Calculated properties

- Ag2Cu3 (10-11) (space group R-3m, #166), t_film = 9.4 Å: vdW-DF-cx average DOS within approximately ±0.2 eV of the Fermi level 0.274 states/eV per atom